Calculated properties

PET-OMat-S (machine-learned potential) predicts that a (010) slab of TiSi (titanium monosilicide) (Cmmm) (16.4-Å-thick slab) has a surface energy σ of 1.0 J m⁻².
PET-MAD-S 1.6 (machine-learned potential) predicts that Mo2WSi6 (001) (C222) (19.7-Å-thick slab) has a surface energy σ of 1.8 J m⁻².
r2SCAN meta-GGA gives the (100) surface of W2MoGe2Si4 (Fmm2) (6.9 Å film) a surface energy σ of 2.2 J m⁻².
MACE-MPA-0+D3(BJ) (machine-learned potential) gives the (110) surface of half-Heusler YNiBi (F-43m) (11.3 Å film) a surface energy σ of 1.4 J m⁻².
PBE+D3 predicts that the (11-20) surface of HgZnSeTe (P3m1) (8.6 Å film) (remark: doubtful: it includes the strain energy of another functional's geometry) has a surface energy σ of 0.3 J m⁻².
r2SCAN meta-GGA predicts that a (111) slab of Mo (molybdenum) (9.9-Å-thick slab) has a surface energy σ of 3.2 J m⁻². Experiment gives Mo (Im-3m) a mean surface energy of 1.96 J/m² (solid-vapor, at the melting point).
GGA-PBEsol gives a (110) slab of SiO2 (silicon(IV) oxide) (C2221) (13.0-Å-thick slab) a surface energy σ of 1.8 J m⁻². Experimentally, SiO2 (phase not stated) has a mean surface energy of 0.287 J/m² (surface free energy in vacuo).
rigid-ion Morse (force field) gives Zn2Mg3O5 (100) (C2/m) (4.3-Å-thick slab) a surface energy σ of 2.9 J m⁻².
PET-MAD-S 1.6 (machine-learned potential) predicts that CuTh2 (101) (I4/mcm) (6.7-Å-thick slab) has a surface energy σ of 1.3 J m⁻².
PET-OMat-S (machine-learned potential) predicts that NiPtSi2 (100) (Pmn21) (5.2-Å-thick slab) has a surface energy σ of 1.5 J m⁻².
r2SCAN meta-GGA gives a (001) slab of vanadium(IV) oxide(R) (7.0-Å-thick slab) (remark: doubtful: it includes the strain energy of another functional's geometry) a surface energy σ of 1.7 J m⁻².
DFT-LDA predicts that the (100) surface of GeSiO4 (Pmn21) (5.5 Å film) has a surface energy σ of 1.5 J m⁻².